According to r2SCAN+rVV10, a surface O atom (bonded to 2 Ti, and to Zr of the adsorbate; 1.3 Å below the adsorbate-free surface's top heavy atom; one of 2 alike) beside the adsorbed product of the step O-H* + Zr(NMe2)4 → O-Zr(NMe2)3* + HNMe2 on hydroxylated (001) surface of anatase TiO2 with 4.7 terminal OH groups per nm² (adsorbed at an areal density of 0.78/nm²) (remark: the real surface's full reconstruction is left out; the product may have lower forms) has a shortest bond length O-Ti of 1.83 Å, a longest bond length O-Ti of 2.00 Å and a bond length O-Zr (to the adsorbate) of 2.29 Å.